DFT results

LC-ωPBE-D3(BJ)/SMD//B3LYP-D4 gives the aqueous oxidation of the Si-H bond of Si(GeH3)3-H (a cluster model of SiGe) by peracetic acid (3 further explicit waters, etchant at 1 mol/L, one-step oxidation) (remark: this method missed its lab check) a reactant-complex free energy at 25 °C, referenced to the free reactants of 16.5 kJ/mol, a Gibbs energy of the transition state relative to the separated reactants (Si-O forms, H-O forms, Si-H breaks, O-O breaks and H transfer, 25 °C) of 160.1 kJ/mol and a free energy of the product complex with respect to the isolated reactants at 25 °C of -388.6 kJ/mol. r²SCAN-D4/SMD//B3LYP-D4 predicts that the aqueous cleavage of the Si-O bond of SiF3-OSi(NH2)3 (a cluster model of silicon oxynitride) by acid hydrolysis with H3O⁺ (3 further explicit waters, etchant at 1 mol/L, associative path) (remark: this method missed its lab check) has a reactant-complex free energy at 25 °C, referenced to the free reactants of -7.1 kJ/mol, a ΔG of the first intermediate (adduct) vs. separated reactants at 25 °C of -16.5 kJ/mol, a Gibbs free energy change from the separated reactants to the second intermediate, an adduct, at 25 °C of -31.2 kJ/mol, a G(TS3, H transfer) − G(isolated reactants) at 25 °C of -6.5 kJ/mol, a Gibbs free energy change for forming the third intermediate (adduct) from the isolated reactants at 25 °C of -4.1 kJ/mol and a ΔG_TS4 relative to the sum of the isolated reactants (Si-O scission, T = 25 °C) of 0.7 kJ/mol. ωB97M-V/C-PCM//B3LYP-D4 gives Hf-N bond breaking by aqueous HF etchant on surface-oxidized Hf nitride (surface cluster model Hf(OH)3-NHHf(OH)3) (3 further explicit waters, etchant at 1 mol/L, a path on which the metal first binds the new group) (remark: this method missed its lab check; includes the metal's uptake of water; the metal may hold too few waters; forms with a further bridge, which can be much lower, were left out) a reactant-complex free energy at 25 °C, referenced to the free reactants of -177.8 kJ/mol, a G_rel of the 1st TS (forming Hf–F bond, 25 °C, zero at separated reactants) of -166.0 kJ/mol, a ΔG of the intermediate vs. separated reactants (bond intact, new ligand other than H2O on the metal, 25 °C) of -217.6 kJ/mol and a free energy of the product complex with respect to the isolated reactants at 25 °C of -285.9 kJ/mol. ωB97M-V/C-PCM//B3LYP-D4 predicts that the aqueous oxidation of the Ge-Si bond of Ge(SiH3)(OH)2-SiH3 (a cluster model of SiGe) by H2SO5 (3 further explicit waters, etchant at 1 mol/L, its parts already together, multistep oxidation) (remark: this method missed its lab check) has a reactant-complex free energy at 25 °C, referenced to the free reactants of 4.4 kJ/mol, a ΔG at 25 °C from the separated reactants to the first transition state (Ge–O bond formation with hydrogen transfer) of 32.2 kJ/mol, a free energy ΔG of the reaction intermediate referenced to infinitely separated reactants (adduct, 25 °C) of 4.1 kJ/mol, a free energy of the second transition state (formation of the Si-O bond, cleavage of the Ge-Si and O-O bonds and hydrogen transfer) with respect to the isolated reactants at 25 °C of 93.7 kJ/mol and a free energy of the product complex with respect to the isolated reactants at 25 °C of -457.9 kJ/mol. ωB97M-V/C-PCM//B3LYP-D4 predicts that the cleavage of the Si–Ge bond by NH3 in water for the SiH2(GeH3)-GeH3 cluster model of SiGe (3 further explicit waters, etchant at 1 mol/L, direct path with no adduct) (remark: this method missed its lab check) has a reactant-complex free energy at 25 °C, referenced to the free reactants of 38.9 kJ/mol, a ΔG(INT) relative to isolated reactants (bond cleaved, new group on central atom, T = 25 °C) of 115.4 kJ/mol, a relative free energy of the second transition structure (H transfer) at 25 °C, with the sum of the isolated reactants set to zero of 130.8 kJ/mol and a free energy of the product complex with respect to the isolated reactants at 25 °C of -1.8 kJ/mol. PBE0-D3(BJ)/SMD//B3LYP-D4 gives the aqueous cleavage of the Si-N bond of SiF2-NH in the ring SiF2NH(SiH2NH)2 (a cluster model of silicon nitride) by F⁻ (3 further explicit waters, etchant at 1 mol/L, associative path) (remark: this method missed its lab check) a reactant-complex free energy at 25 °C, referenced to the free reactants of 26.9 kJ/mol, a ΔG at 25 °C from the separated reactants to the first transition state (Si–O bond formation with hydrogen transfer) of 76.6 kJ/mol, a ΔG of the first intermediate (adduct) vs. separated reactants at 25 °C of 34.0 kJ/mol, a G(TS2, 2 H transfers) − G(separated reactants) at 25 °C of 50.0 kJ/mol, a Gibbs free energy change from the separated reactants to the second intermediate, an adduct, at 25 °C of 7.5 kJ/mol and a G_rel of the 3rd TS (Si-F bond-forming step, T = 25 °C, zero at separated reactants) of 60.2 kJ/mol. PBE0-D3(BJ)/SMD//B3LYP-D4 predicts that H3PO4-assisted hydrolysis of the Si–N bond in the silicon nitride cluster model Si(NH2)3-NHSi(OH)3 in aqueous solution (3 further explicit waters, etchant at 1 mol/L, associative path) (remark: this method missed its lab check) has a reactant-complex free energy at 25 °C, referenced to the free reactants of -32.4 kJ/mol, a G_rel of the 1st TS (forming Si–O bond, 25 °C, zero at separated reactants) of 3.1 kJ/mol, a ΔG of the first intermediate (adduct) vs. separated reactants at 25 °C of -39.7 kJ/mol, a Gibbs free energy change from the separated reactants to the second intermediate, an adduct, at 25 °C of -79.0 kJ/mol, a ΔG‡ of TS3 (step with 2 H transfers) with respect to the separated reactants at 25 °C of -41.3 kJ/mol and a Gibbs free energy change for forming the third intermediate (adduct) from the isolated reactants at 25 °C of -61.5 kJ/mol. ωB97M-V/C-PCM//B3LYP-D4 predicts that the aqueous cleavage of the Si-O bond of Si(OSiH3)2(CH3)-OSiH3 (a cluster model of a low-k organosilicate) by NH2OH (by its O) (3 further explicit waters, etchant at 1 mol/L, associative path) (remark: this method missed its lab check) has a reactant-complex free energy at 25 °C, referenced to the free reactants of 37.8 kJ/mol, a G_rel of the 1st TS (forming Si–O bond, 25 °C, zero at separated reactants) of 66.4 kJ/mol, a free energy ΔG of the reaction intermediate referenced to infinitely separated reactants (adduct, 25 °C) of 59.7 kJ/mol, a ΔG‡ of the second TS (Si–O scission with H transfer, 25 °C) measured from the separated reactants of 101.6 kJ/mol and a free energy of the product complex with respect to the isolated reactants at 25 °C of 59.3 kJ/mol. ωB97M-V/C-PCM//B3LYP-D4 gives H2PO4⁻-induced splitting of Ga(OH)2(H2O)-NHGa(OH)2(H2O) (GaN model cluster) at its Ga–N bond under aqueous conditions (3 further explicit waters, etchant at 1 mol/L, a path on which the metal first binds the new group) (remark: this method missed its lab check; includes the metal's uptake of water; the metal may hold too few waters; forms with a further bridge, which can be much lower, were left out) a reactant-complex free energy at 25 °C, referenced to the free reactants of -20.0 kJ/mol, a G_rel of the 1st TS (forming Ga–O bond, 25 °C, zero at separated reactants) of 5.5 kJ/mol, a ΔG of the intermediate vs. separated reactants (bond intact, new ligand other than H2O on the metal, 25 °C) of -39.8 kJ/mol, a free energy of the second transition state (Ga–N bond breaking) relative to the isolated reactants at 25 °C of 2.7 kJ/mol and a free energy of the product complex with respect to the isolated reactants at 25 °C of -42.4 kJ/mol. r²SCAN-D4/SMD//B3LYP-D4 predicts that the aqueous cleavage of the Si-Si bond of Si(SiH3)F2-SiH3 (a cluster model of silicon) by HF (6 further explicit waters, etchant at 1 mol/L, associative path) (remark: this method missed its lab check) has a reactant-complex free energy at 25 °C, referenced to the free reactants of 23.4 kJ/mol, a G_rel of the 1st TS (forming Si–F bond, 25 °C, zero at separated reactants) of 25.4 kJ/mol, a ΔG of the first intermediate (adduct) vs. separated reactants at 25 °C of 3.9 kJ/mol, a ΔG(separated reactants → TS2) for Si–Si bond cleavage at 25 °C of 75.5 kJ/mol, a G_rel of intermediate 2 after bond scission and attachment of a new group to the center (25 °C, reference: separated reactants) of 67.9 kJ/mol and a free energy of the product complex with respect to the isolated reactants at 25 °C of -106.6 kJ/mol. r²SCAN-D4/SMD//B3LYP-D4 gives OH⁻-mediated Si–O bond breaking with N(CH3)4⁺ participation in the SiO2 model compound Si(OH)2F-OSi(OH)3 in water (3 further explicit waters, etchant at 1 mol/L, its parts already together, associative path) (remark: this method missed its lab check) a reactant-complex free energy at 25 °C, referenced to the free reactants of -53.4 kJ/mol, a ΔG at 25 °C from the separated reactants to the first transition state (Si–O bond formation with hydrogen transfer) of -15.9 kJ/mol, a free energy ΔG of the reaction intermediate referenced to infinitely separated reactants (adduct, 25 °C) of -42.8 kJ/mol, a free energy of the second transition state (Si–O bond breaking) relative to the isolated reactants at 25 °C of -7.1 kJ/mol and a free energy of the product complex with respect to the isolated reactants at 25 °C of -39.5 kJ/mol. ωB97M-V/C-PCM//B3LYP-D4 predicts that H3PO4-assisted hydrolysis of the Si–O bond in the SiO2 cluster model Si(OSiH3)(OH)F-OSiH3 in aqueous solution (3 further explicit waters, etchant at 1 mol/L, associative path) (remark: this method missed its lab check) has a reactant-complex free energy at 25 °C, referenced to the free reactants of 23.7 kJ/mol, a G_rel of the 1st TS (forming Si–O bond, 25 °C, zero at separated reactants) of 70.5 kJ/mol, a ΔG of the first intermediate (adduct) vs. separated reactants at 25 °C of 42.6 kJ/mol, a relative free energy of the second transition structure (H transfer) at 25 °C, with the sum of the isolated reactants set to zero of 65.7 kJ/mol, a Gibbs free energy change from the separated reactants to the second intermediate, an adduct, at 25 °C of 55.4 kJ/mol and a Gibbs free energy change for forming the third intermediate (adduct) from the isolated reactants at 25 °C of 66.0 kJ/mol. LC-ωPBE-D3(BJ)/SMD//B3LYP-D4 predicts that the aqueous cleavage of the Si-O bond of Si(OH)3-OAl(OH)3⁻ (a cluster model of a silicate of Al) by OH⁻ (3 further explicit waters, etchant at 1 mol/L, associative path) (remark: this method missed its lab check; continuum solvation is poor at so high a charge; includes the metal's uptake of water; the metal may hold too few waters; forms with a further bridge, which can be much lower, were left out) has a reactant-complex free energy at 25 °C, referenced to the free reactants of 8.3 kJ/mol, a G_rel of the 1st TS (forming Si–O bond, 25 °C, zero at separated reactants) of 65.3 kJ/mol, a ΔG of the first intermediate (adduct) vs. separated reactants at 25 °C of 52.0 kJ/mol, a Gibbs free energy change from the separated reactants to the second intermediate, an adduct, at 25 °C of 80.5 kJ/mol and a free energy of the product complex with respect to the isolated reactants at 25 °C of 24.8 kJ/mol. r²SCAN-D4/SMD//B3LYP-D4 gives OH⁻-mediated Si–O bond breaking with N(CH3)4⁺ participation in the SiO2 model compound Si(OSiH3)2F-OSiH3 in water (3 further explicit waters, etchant at 1 mol/L, its parts already together, associative path) (remark: this method missed its lab check) a reactant-complex free energy at 25 °C, referenced to the free reactants of 26.3 kJ/mol, a G_rel of the 1st TS (forming Si–O bond, 25 °C, zero at separated reactants) of 39.3 kJ/mol, a free energy ΔG of the reaction intermediate referenced to infinitely separated reactants (adduct, 25 °C) of -27.2 kJ/mol, a free energy of the second transition state (Si–O bond breaking) relative to the isolated reactants at 25 °C of 13.2 kJ/mol and a free energy of the product complex with respect to the isolated reactants at 25 °C of -23.4 kJ/mol. ωB97M-V/C-PCM//B3LYP-D4 gives the aqueous cleavage of the Si-N bond of Si(NHSiH3)2F-NHSiH3 (a cluster model of silicon nitride) by NH2OH (by its O) (3 further explicit waters, etchant at 1 mol/L, associative path) (remark: this method missed its lab check) a reactant-complex free energy at 25 °C, referenced to the free reactants of 34.3 kJ/mol, a G_rel of the 1st TS (forming Si–O bond, 25 °C, zero at separated reactants) of 59.2 kJ/mol, a ΔG of the first intermediate (adduct) vs. separated reactants at 25 °C of 31.2 kJ/mol, a relative free energy of the second transition structure (H transfer) at 25 °C, with the sum of the isolated reactants set to zero of 75.1 kJ/mol, a Gibbs free energy change from the separated reactants to the second intermediate, an adduct, at 25 °C of 43.5 kJ/mol and a Gibbs free energy change for forming the third intermediate (adduct) from the isolated reactants at 25 °C of 31.1 kJ/mol. DLPNO-CCSD(T)/CBS//B3LYP-D4 plus ωB97M-V/SMD solvation gives the aqueous cleavage of the Al-N bond of [Al(OH)3-NH2]⁻ (a cluster model of AlN in an alkali) by water (3 further explicit waters, in pure water, hydrolysis) (remark: this method missed its lab check; includes the metal's uptake of water; the metal may hold too few waters) a reactant-complex free energy at 25 °C, referenced to the free reactants of -45.6 kJ/mol, a Gibbs free energy of activation for Al–N bond cleavage at 25 °C relative to the separated reactants of -42.2 kJ/mol and a free energy of the product complex with respect to the isolated reactants at 25 °C of -61.4 kJ/mol.